Calculated properties

crystal, space group, case, method, remark, result
ScTiNi2, "P4/mmm, no. 123", spin-orbit: if heavy, linear response in r2SCAN, -, electron-phonon coupling λ 0.75
Ra4Pb3Sn, Pmm2, -, linear response in r2SCAN, -, electron-phonon coupling λ in r2SCAN 0.20
BP, R3m, -, r2SCAN+rVV10, -, Debye mean of the sound speeds 8.35 km/s; highest sound speed in any direction 12.51 km/s; lowest sound speed in any direction 7.01 km/s; acoustic impedance of a polycrystal 34.7 MRayl; least lattice thermal conductivity at 300 K by Cahill's model 1.65 W/(m K)
OF2 (oxygen difluoride), "Imm2, no. 44", -, rev-vdW-DF2, -, volume 16 Å³/atom
SnMoO2F6, "Amm2, no. 38", temperature: 300, r2SCAN+U+rVV10, -, lattice thermal conductivity in its best direction at 300 K by the Boltzmann equation in r2SCAN+U 5.99 W/(m K); mean lattice thermal conductivity with one isotope of each element at 300 K by the Boltzmann equation in r2SCAN+U 4.49 W/(m K); share of the heat-carrying phonons' scattering that is by four-phonon collisions at 300 K by the Boltzmann equation in r2SCAN+U 17.7 %; free path beyond which half of the heat is carried at 300 K by the Boltzmann equation in r2SCAN+U 10.8 nm; lattice thermal conductivity along a at 300 K by the Boltzmann equation in r2SCAN+U 5.82 W/(m K); lattice thermal conductivity along b at 300 K by the Boltzmann equation in r2SCAN+U 1.55 W/(m K)
Cs2NiO3, "Cmcm, no. 63", -, r2SCAN+U, -, density 4.64 g/cm³; energy above competing phases 99 meV/atom
Sc8O7N, "Pmmm, no. 47", -, r2SCAN, -, bulk modulus 194 GPa
K2LiVO4, P21, -, HSE06, -, computed band gap 5.6 eV
Cu7AgP16, "P1, no. 1", temperature: 300, "Boltzmann equation in PET-MAD, on a structure that the potential relaxed and DFT didn't", -, share of the lattice thermal conductivity that is tunnelling between modes at 300 K by the Boltzmann equation in a learned potential 51.00 %; share of the heat-carrying phonons' scattering that is by four-phonon collisions at 300 K by the Boltzmann equation in a learned potential 14.0 %; free path beyond which half of the heat is carried at 300 K by the Boltzmann equation in a learned potential 1.4 nm; lattice thermal conductivity along a at 300 K by the Boltzmann equation in a learned potential 0.54 W/(m K); lattice thermal conductivity along b at 300 K by the Boltzmann equation in a learned potential 0.55 W/(m K); lattice thermal conductivity along c at 300 K by the Boltzmann equation in a learned potential 0.74 W/(m K)
CaCoN, "P4_2/mmc, no. 131", temperature: 300, HSE06, "without scattering by spins, k-mesh untested", lattice thermal conductivity in its best direction at 300 K by the Boltzmann equation in HSE06 25.91 W/(m K); mean lattice thermal conductivity with one isotope of each element at 300 K by the Boltzmann equation in HSE06 20.08 W/(m K); lattice thermal conductivity along a at 300 K by the Boltzmann equation in HSE06 25.91 W/(m K); lattice thermal conductivity along b at 300 K by the Boltzmann equation in HSE06 25.91 W/(m K); lattice thermal conductivity along c at 300 K by the Boltzmann equation in HSE06 7.54 W/(m K)
TcBe3, Pm-3m, -, r2SCAN, -, volume 10 Å³/atom
LaYB4C4, "P4/mbm, no. 127", -, r2SCAN, -, shear modulus 123 GPa; Young's modulus 300 GPa
BaSrCu4O4, I-4m2, -, r2SCAN+U, -, computed least direct gap 2.54 eV; computed band gap with spin-orbit coupling 2.45 eV
LiTiAl2, "I4/mmm, no. 139", -, r2SCAN, -, bulk modulus 75 GPa
C15 YFe2, "Fd-3m, no. 227", "double counting: fixed, bands: r2scan, kelvin: 600, wavelength: 5000", "r2SCAN+DMFT at 600 K with a fixed double counting, paramagnetic, from the conductivity under 0.5 eV", -, plasma energy of the conductivity under 0.5 eV by DMFT 4.19 eV
Pb2FeTaO6, R3, -, r2SCAN+U, -, energy of formation -2.1 eV/atom
KZr2Ni2Bi2Sb, P3m1, -, r2SCAN, -, volume 25 Å³/atom
chalcopyrite MgSnAs2, -, temperature: 300, r2SCAN+rVV10, -, lattice thermal conductivity along c at 300 K by the Boltzmann equation in r2SCAN 13.36 W/(m K)
V2O5 (vanadium pentoxide), "P4_2/mbc, no. 135", "temperature: 900, bands: hse06, doping: 19", "Boltzmann transport with scattering in proportion to the density of states (r2SCAN's bands fitted to HSE06's, with spin-orbit coupling)", -, "Seebeck coefficient with 10¹⁹ electrons per cm³ at 900 K, with scattering in proportion to the density of states -406 μV/K; Seebeck coefficient with 10¹⁹ holes per cm³ at 900 K, with scattering in proportion to the density of states 578 μV/K"
ordered Sn0.5Ge0.5B3, "Imma, no. 74", (010) slab, r2SCAN, -, surface energy 1.4 J/m2
LaY3BiTe3, "Pm-3m, no. 221", -, r2SCAN, -, net moment 0.0 μB/atom
Hg4ZnAs2I4, "I-4, no. 82", -, r2SCAN+rVV10, -, shear modulus 6 GPa; Young's modulus 16 GPa
Cr2Co2Rh2Ga7, "R-3m, no. 166", -, r2SCAN, -, volume 14 Å³/atom
full-Heusler Fe2TaAl, Fm-3m, "temperature: 300, bands: hse06, carriers: electrons, doping: 19", "strained cells' levels (r2SCAN, without spin-orbit coupling)", -, electrons' deformation potential 1.7 eV